First-principles data

When La4O (space group Pm-3m) (-0.8% biaxial strain in the (110) plane) is calculated with HISS, the calculated band gap is 0.00 eV.
When Cd2LaZn3 (space group P6/mmm, No. 191) is calculated with r²SCAN, the E_f is -0.24 eV per atom.
When BaMgIn2 (space group Fm-3m, No. 225) is calculated with r²SCAN, the crystallographic density Dx is 5.436 g/cm3, the average nearest-neighbor distance is 3.386 Å, the unit-cell parameter a is 7.819 Å and the mean distance between the barium site and the 8 closest atoms is 3.386 Å.
When Ni4InSn7 (space group P-43m, No. 215) is calculated with MACE-MPA-0 (machine-learned potential), the E_f is -0.18 eV per atom.
We ran r²SCAN+SOC on Hg2Mg2S3Se (space group Pmm2) and found that its E_f is -0.93 eV per atom.
When NaLaYAg (space group P4mm, No. 99) is calculated with HSE, the density of electronic states g(E) within roughly 0.2 eV on either side of the Fermi level is 0.811 states/eV per atom.
When NiHfN2 (space group I4_1/amd, No. 141) is calculated with r²SCAN+rVV10 (remark: not the ground state; doubtful), the density of electronic states g(E) within roughly 0.2 eV on either side of the Fermi level is 0.435 states/eV per atom.
When Cs2BiSbN2 (space group Cm, No. 8) is calculated with HSE (remark: doubtful: it relaxed to a cell whose proportions differ from the given one's by over 8%), the density of electronic states g(E) within roughly 0.4 eV on either side of the Fermi level is 0.581 states/eV per atom and the excess enthalpy over a mechanical mixture of C2/m CsBiN and C2/m CsSbN is -1.369 meV per atom.
When SrCuYSe3 (space group P2_1/m, No. 11) (using the SrCuBiSe3 cell parameters) is calculated with r²SCAN+D3(BJ), the calculated band gap is 0.92 eV.
When Mn3FeNi2 (space group P4/mmm) is calculated with SevenNet-l3i5 (machine-learned potential) (remark: doubtful: it relaxed to a cell whose proportions differ from the given one's by over 8%), the lowest zone-center optical phonon frequency (negative if imaginary) is 133.0 cm-1.
When Li2GaAlO4 (space group I-4, No. 82) is calculated with WC, the atomic volume is 10.6 Å³/atom.
We ran GGA-PBEsol on Cu3AsTe4 (space group I-42m, No. 121) (under uniaxial strain of -1% in the [100] direction) (remark: metallic, and in good metals electrons carry most of the heat; the lattice part leaves out scattering by electrons, so may be too high) and found that its lowest zone-center optical phonon frequency (negative if imaginary) is 53.13 cm-1, its mean κ_lat (T = 300 K) is 5.905 W m⁻¹ K⁻¹, its κ_lat ⊥ c at 300 K is 6.282 W m⁻¹ K⁻¹, its κL along the c axis at 300 K is 5.149 W m⁻¹ K⁻¹ and its mean κ_lat of the monoisotopic crystal at T = 300 K is 6.008 W m⁻¹ K⁻¹. In the lab, unstrained Cu3AsTe4 (phase not stated) shows a thermal conductivity of 5.9 W/(m K) (300 K).
We ran PET-OMat-S+D3(BJ) (machine-learned potential) on AlN (space group P6_3/mmc, No. 194) and found that its relative energy vs. the wurtzite polymorph is 269.6 meV per atom.
When Hf2N2S (space group P-3m1) (+2.25% uniaxial strain along [0001]) is calculated with HSE, the calculated lowest direct bandgap is 2.893 eV.
When AuGeAs2 (space group C2/m, No. 12) (-0.75% (010) biaxial strain) is calculated with MVS, the density of electronic states g(E) within roughly 0.2 eV on either side of the Fermi level is 0.277 states/eV per atom and the avg. Fermi velocity vF is 9.548 10⁵ m/s.
When NiCu2 (space group I4/mmm, No. 139) is calculated with r²SCAN+SOC, the density of electronic states g(E) within roughly 0.2 eV on either side of the Fermi level is 0.608 states/eV per atom.
When Fr2BaSrF6 (space group Fm-3m, No. 225) (under biaxial strain of +2% in the (111) plane, other dimensions fixed) is calculated with r²SCAN, the strain energy Es is 5.005 meV per atom and the average in-plane stress (σxx + σyy)/2 (tensile > 0) is 1.606 GPa.
We ran HSE on Sc2CuSi2 (space group P4/mbm, No. 127) and found that its atomic volume is 16.7 Å³/atom.
We ran r²SCAN on Mg4LaY (space group F-43m, No. 216) (-3% (110) biaxial strain) and found that its lowest zone-center optical phonon frequency (negative if imaginary) is 72.54 cm-1.
When ZrSc2Fe3Pt6 (space group C2/m, No. 12) is calculated with DFT-LDA (remark: doubtful: it includes the strain energy of another functional's geometry), the excess enthalpy over a mechanical mixture of P4/mmm ScFePt2 and P4/mmm ZrFePt2 is -4.289 meV per atom.
We ran GGA-PBEsol on Sn2Ge5Si (space group P3m1, No. 156) (under uniaxial strain of +3% in the [0001] direction) and found that its strain energy Es is 8.359 meV per atom and its uniaxial stress (tension positive) is 3.285 GPa.
We ran r²SCAN on Ag2Ir5 (space group I4/mmm, No. 139) (remark: without LO-TO splitting) and found that its top zone-centre optical mode is 205 cm-1.
When CuAgTe4O10 (space group P-1, No. 2) is calculated with MACE-MPA-0+D3(BJ) (machine-learned potential), the lowest zone-center optical phonon frequency (negative if imaginary) is 60.37 cm-1.
We ran GGA-PBEsol on Lu2MnCo2 (space group Immm, No. 71) and found that its longitudinal acoustic velocity (polycrystalline average) is 3.906 km/s, its transverse sound velocity vt of the polycrystalline aggregate is 1.956 km/s and its Debye temperature (elastic) is 258.9 K.